non-crystalline Zn2SiO4, reaction Si-O + HCl → Si-Cl + H-O of one molecule with one Si-O bond, one site chosen for a low-lying TS, bond length 1.63 Å, attacked Si neighbors: 4 O, leaving O neighbors: 1 Si + 2 Zn, angles to the bond: 98°, 110° by PBE0-D3(BJ) on r2SCAN+rVV10 geometries (remark: the same calculation in r2SCAN+rVV10 missed its lab check on reaction energies; a learned potential made the glass; other bonds change too; the search is unsure in glasses with a metal; the molecule splits at another bond first) → reaction energy relative to the gas-phase molecule and the pristine glass (negative = exothermic) 1.44 eV
a-InGaZnO4 (cooling rate 3 K/ps), O atom (neighbours Ga at 1.96 Å (which has 5 O), Zn at 2.04 Å (4 O), In at 2.09 Å (5 O), In at 2.47 Å (6 O)), pristine, quenched model 6, 1 eV broadening, energies calibrated against the measured ZnO peak by LAK with a full core hole on r2SCAN geometries (remark: such values missed their lab check; a learned potential made the glass) → O K-edge onset energy (σ = 0.25 Mb) 531.71 eV, normalized first moment of the O K-edge XAS spectrum over 528–548 eV 538.46 eV, O K-edge NEXAFS peak position (1st of 2) 534.0 eV, absorption peak position E_peak at the O K edge (peak 2 of 2) 537.4 eV
elementary step Si3H8* → SiH3SiH2SiH2* + H* on NbSi2(10-12) (Si termination) with N(CH3)2 pre-adsorbed at 3.9 per nm², slab area 1.53 × 10⁻¹⁴ cm² per cell by r2SCAN+rVV10//rev-vdW-DF2 (remark: not checked against measurements; an adsorbed state may be short-lived; it may split as it lands; the layer rearranges into a higher form than its reference, and a lower one may exist; an adsorbate has partly split) → reaction energy for separately adsorbed reactants and products -0.78 eV
Si vacancy decorated with 4 H near the a-SiO2/a-InGaZnO4 heterointerface, 1.8 Å into the a-SiO2 from interface 1 by r²SCAN (remark: one site in one model; includes a wider rearrangement of the stack; an unsure charge correction; not checked against measurements) → E_bind(4 H) referenced to free atoms, positive for binding, at EF = EC of a-InGaZnO4 16.67 eV
tetragonal TiSrO3 (I4/mcm, tetragonal), osmium substitutional on titanium (OsTi), charge +3, spin 1/2, about C1 symmetry, nucleus: Os with 6 O at 1.82 to 1.89 Å, part of the defect and with the most spin by r2SCAN on HSE06 geometries (remark: transition-metal guests' couplings missed their lab check; some of the distortion may be the host's own; the orbital term is left out, and may be large; the isotropic part lacks core polarization; in a test radical the isotropic part was over 25% off the all-electron value) → ¹⁸⁹Os hyperfine anisotropy (A∥ − A_iso)/2 -65.9 MHz
the gas-phase ligand exchange Hf(N(CH3)2)3Cp + BH3 → HfH(N(CH3)2)2Cp + BH2N(CH3)2 by ωB97X-D3(BJ) → new Hf–H bond length in the first product 1.88 Å, Mayer's bond order for the new hafnium-hydrogen bond in the first-listed product 0.98, Hirshfeld charge of Hf in the first product 0.54 e, newly formed B–N bond distance in product 2 1.39 Å, MBO(B–N) for the new bond in the second product 1.45, B Hirshfeld charge (product 2) 0.10 e
GaN, platinum substitutional on gallium (PtGa), charge +1, spin 1, about Cs symmetry, nucleus: Ga with 4 N at 1.93 to 1.96 Å, 3.22 Å from the atom with the most spin by HSE (remark: the ground state is unsure; the isotropic part lacks core polarization) → ⁶⁹Ga principal hyperfine coupling constant (smallest in magnitude) -17.8 MHz, ⁶⁹Ga principal hyperfine coupling constant (second largest in magnitude) -19.7 MHz, ⁶⁹Ga A-tensor eigenvalue of largest magnitude -19.8 MHz
a shorted capacitor of polar (Pca21) Hf0.5Zr0.5O2 (001) between W(110) electrodes, 8 cation planes thick, ordered alloy, bcc W strained to fit the film, abrupt single-domain model, polarization counted from cubic fluorite, with Pt in place of the metal of the electrode's first plane at its top interface, polarized away from the top interface, planes counted from the interface that the polarization points away from by r2SCAN+rVV10 (remark: not checked against measurements; an electrode reconstructed) → cation–anion polar displacement along the film normal in cation plane 2 0.27 Å, cation–anion polar displacement along the film normal in cation plane 3 0.28 Å, cation–anion polar displacement along the film normal in cation plane 4 0.28 Å, cation–anion polar displacement along the film normal in cation plane 5 0.28 Å, cation–anion polar displacement along the film normal in cation plane 6 0.29 Å, cation–anion polar displacement along the film normal in cation plane 7 0.29 Å
otherwise clean Ge(001)-2×1 in which one P atom replaces the first atom's dimer partner, reaction Cl* + H* → HCl(g) (recombinative desorption) at neighbouring atoms of two dimers in one row (Ge-Cl and Ge-H), slab model with a 2.56 nm² lateral cell by r2SCAN+rVV10 → TS distance between the Cl and H atoms that become bonded 1.39 Å, transition-state interatomic distance of the Ge–H bond broken in the reaction 2.17 Å, transition-state interatomic distance of the Ge–Cl bond broken in the reaction 2.67 Å, lower bound on the size of the imaginary frequency along the reaction coordinate at the TS 151 cm^-1
MgZnSe2 (P-4m2), W on Mg's site, an ordered alloy by DD-RSH-CAM (remark: spin-orbit coupling matters here, and is left out; less sure for a partly filled d or f shell; a charge may not be stable) → E(+3/+2) - E_VBM 0.03 eV, E_CBM - E(+3/+2) 3.72 eV
rearranged form of amorphous HfO2 with F, then modified (added HF: 5.0 per nm²), recoil ejection of HF from the surface, T = 0 K, supercell area 1.19 nm², one trajectory following a 1.587 eV outward normal recoil of the whole HF species, with its F atom 2.49 Å deeper than the topmost atom and 1 F–Hf bond to the surface by r2SCAN molecular dynamics (remark: may be off, as the trajectory didn't conserve energy well; a learned potential made the glass) → change in HF height from 0 to 136.3 fs 3.52 Å, change in HF height from 0 to 166.3 fs 4.02 Å
aqueous cleavage of the Si-O bond of SiF-O at a corner of the cube Si8O12, whose other corners bear H (a cluster model of SiO2) by HF2⁻, associative pathway, 3 additional explicit waters, etchant concentration 1 mol/L by r2SCAN-D4/SMD//B3LYP-D4 (remark: this method missed its lab check) → Gibbs free energy of the fourth transition state (Si-O bond cleavage) relative to the separated reactants at 25 °C 19.3 kJ/mol, ΔG(separated reactants → product complex) at 25 °C -4.7 kJ/mol
the reaction Al(CH3)2Cl* → Al(CH3)2* + Cl* on Al-terminated Al3Ta(110) precovered with 5.7 I per nm², 1.4 nm² cell by optB88-vdW//rev-vdW-DF2 (remark: the same calculation in rev-vdW-DF2 missed its lab check on clean surfaces' barriers; the layer rearranges into a higher form than its reference, and a lower one may exist) → activation energy (Ea) relative to the adsorbed reactant state 0.64 eV
oxidative addition reaction Pt(CH3)2(CO)2 + H2O → PtH(CH3)2(OH)(CO)2 in the gas phase by ωB97X-D3(BJ) → q_Hirshfeld(Pt) in the first reactant 0.27 e, internuclear distance of the reacting O–H bond in the second reactant 0.96 Å, Mayer bond order of the reacting O-H bond in the second reactant 1.00, net atomic charge of O in the second reactant from Hirshfeld analysis -0.33 e
β-Si3N4(0001) (NH2: 6.0 nm⁻², NH: 6.0 nm⁻²), band of the Si-N stretch of NH2 bonded to Si (3 modes per cell) at the reacting site before the step N-H* + Ru(EtCp)(dmpd) → N-Ru(EtCp)* + Hdmpd (dmpd = 2,4-dimethylpentadienyl), computational cell 1.5 nm² in area by rev-vdW-DF2 (remark: such values missed their lab check in r2SCAN+rVV10) → intensity-weighted mean harmonic frequency 810 cm^-1
GaP(110), otherwise clean, reaction Cl* + H* → HCl(g) (recombinative desorption) at two bonded surface atoms (Ga-Cl and P-H), simulation box cross-sectional area: 1.25 nm2 by rev-vdW-DF2//r2SCAN+rVV10 (remark: not checked against measurements) → reaction energy to the separated products 1.44 eV, reaction energy to the adsorbed products, before desorption 1.13 eV, ΔE_des (gaseous product) 0.31 eV
α-quartz SiO2, gallium–germanium defect pair (GaSi–GeSi), charge 0, spin 1/2, about C1 symmetry, nucleus: Si with 4 O at 1.59 to 1.62 Å, 3.52 Å from the atom with the most spin by PBEsol on HSE06 geometries (remark: HSE06, which gave the structure, may spread the hole too far) → spin-up minus spin-down electron count in the atom's Voronoi cell -0.001 electrons
the reaction RuF* → Ru* + F* on Al/Ru-terminated RuAl(110) by optB88-vdW//rev-vdW-DF2 (remark: the same calculation in rev-vdW-DF2 missed its lab check; the saddle has no imaginary mode on a rigid slab) → activation energy (Ea) relative to the adsorbed reactant state 0.34 eV
Ge4SeS3 (P-1), F on S's site, an ordered alloy, on the 2i site with 3 Ge neighbours at a mean 2.44 Å, with the pure elements as reservoirs by r2SCAN+rVV10 with HSE06 band edges (remark: not checked against measurements) → defect formation energy at mid-gap -1.31 eV, defect charge state q (EF at midgap) 1 e
AlN(0001) with three F for every four top Al atoms, after adsorption of 4.0 HF per nm², removal of one surface atom as NH3(g), periodic surface cell, 1.00 nm² in area by r2SCAN+rVV10 (remark: not checked against measurements; a rebuilt layer, which a real surface needn't reach; an upper bound; the polar slab has an unscreened field) → lowest-energy removal cost among the sites examined, any ligands taken off the surface 2.76 eV
alpha-quartz GeO2 (P3121), P on Ge's site next to Y on Ge's site, charge 0, C1 symmetry, local vibrational mode: the highest of 9, mainly a stretch of O-P by HSE06 at r2SCAN's lattice (remark: its lab check passed, but had no case like this) → harmonic frequency 1212 cm^-1
reaction of H3O⁺(aq) with the SiGe model cluster Si(OH)3-GeH3 that hydrolyzes the Si–Ge bond, associative pathway, 3 additional explicit waters, etchant concentration 1 mol/L by ωB97M-V/C-PCM//B3LYP-D4 (remark: this method missed its lab check; the change with temperature is unreliable; probably too high, as the hydronium must stay beside the bond; ωB97M-V's barriers for Ge and SiGe are far above those from measured etch rates) → log10 k (Eyring, per bond, k in s⁻¹, 80 °C, 1 M etchant) -9.8, log10 k (Eyring, per bond, k in s⁻¹, 160 °C, 1 M etchant) -7.6
AlN (wurtzite), Ca content 8.33% and Hf content 8.33% of cation sites, Al40Ca4Hf4N48 SQS (one configuration), (0001) film strained biaxially by +2%, homogeneous +P to -P or reverse switching through the layered hexagonal structure by r²SCAN (remark: not checked against measurements) → barrier height for polarization switching 243.9 meV per formula unit, E_reversed − E_initial (dopants fixed in place) 12.4 meV per formula unit, ½ΔP on switching, c-axis component 111.8 μC cm⁻²
wet-etch scission of the Si-N bond in the silicon-rich nitride cluster Si(SiH3)3-NHSiH3 by H3PO4, microsolvated by 3 additional H2O, c(etchant) = 1 mol/L, direct path without an adduct by PBE0-D3(BJ)/SMD//B3LYP-D4 (remark: this method missed its lab check; the change with temperature is unreliable; rough, as its top isn't a saddle; ωB97M-V's Si-N barriers are far below those from measured etch rates) → log10 k (Eyring, per bond, k in s⁻¹, 80 °C, 1 M etchant) 2.0, log10 k (Eyring, per bond, k in s⁻¹, 160 °C, 1 M etchant) 2.1